Task: estimate the DFT-LDA result for HfZrTi4N6 in C2.
Answer: formation energy -2.38 eV per atom